Computed values

LaCrO3 in Pnma, spins alternating (010) planes by r2SCAN+rVV10 => theoretical band gap 1.91 eV [experimental value: LaCrO3 (Pnma): band gap 3.21 eV (powder)]
Mg4N in Pm-3m by DFT (PBEsol) => theoretical band gap 0.00 eV
Pb2Pd2Yb in I4/mmm, pressurized to 1.5 GPa by r2SCAN meta-GGA (remark: 4f levels left out) => theoretical band gap 0.00 eV
AlO4Ta in Cmmm by GW (G0W0 from PBEsol) => theoretical band gap 3.56 eV